Calculated properties

## PbSO3 (P2_1/m, No. 11)
GGA-PBE results
average nearest-neighbor distance around Pb (CN = 9): 2.786 Å